Simulation summary

When RbKNb2O6 (Amm2) is calculated with MACE-MPA-0 (machine-learned potential), the ΔE_f is -2.6 eV per atom.
We ran DFT (PBEsol) on InAlO3 (Imma) and found that its ΔE_f is -2.4 eV per atom.
We ran DFT (LDA) on ordered Cd0.75Zn0.25Te0.5Se0.5 (Cmm2, orthorhombic) and found that its ΔE_f is -0.4 eV per atom.
We ran PBE+D3(BJ) on a two-dimensional crystal of F1 Sb1 Se2 Sr1 (P4/nmm, tetragonal) (number of layers: 1) and found that its ΔE_f is -1.7 eV per atom.
We ran DFT (PBEsol) on C3 N1 Nb2 Ta2 (P3m1, trigonal) and found that its ΔE_f is -0.8 eV per atom.
We ran DFT (PBEsol) on La1 Li1 Sb2 (P4/nmm, tetragonal) and found that its ΔE_f is -0.9 eV per atom.
We ran DFT (LDA) on Co4 Hf5 Ni1 (P4/mmm, tetragonal) (remark: doubtful: it includes the strain energy of another functional's geometry) and found that its ΔE_f is -0.4 eV per atom.
When NbIrSi (Pnma) is calculated with PW91 (remark: doubtful: it includes the strain energy of another functional's geometry), the ΔE_f is -0.8 eV per atom.